| Compound | Method | Remark | Bond dissociation energy D_0 [eV] |
|---|---|---|---|
| reaction Ga(PH3)(g) → Ga(g) + PH3(g) | CCSD(T)//ωB97X-D3(BJ) | not checked against measurements | 0.16 |
| the gas-phase dissociation NF2Cl → NF2 + Cl | r2SCAN-D4//ωB97X-D3(BJ) | not checked against measurements | 1.44 |
| gas-phase dissociation SnMe2(OH)2 → SnMe2(OH) + OH | B2GP-PLYP-D3(BJ)//ωB97X-D3(BJ) | not checked against measurements | 4.04 |
| the gas-phase dissociation SnMe3(GeH3) → SnMe3 + GeH3 | PBE0-D3(BJ)//ωB97X-D3(BJ) | not checked against measurements | 2.77 |
| gas-phase dissociation HfCpMe3 → HfCpMe2 + CH3 | PBE0-D3(BJ)//ωB97X-D3(BJ) | not checked against measurements | 3.28 |
| cleavage of the RhF–Cl bond in gas-phase RhFCl | PBE0-D3(BJ)//ωB97X-D3(BJ) | not checked against measurements | 3.62 |
| the gas-phase dissociation SiCl(OMe)3 → SiCl(OMe)2 + OCH3 | r2SCAN-D4//ωB97X-D3(BJ) | not checked against measurements | 4.88 |
| the gas-phase dissociation RhO(OH)2 → Rh(OH)2 + O | PBE0-D3(BJ)//ωB97X-D3(BJ) | not checked against measurements | 3.77 |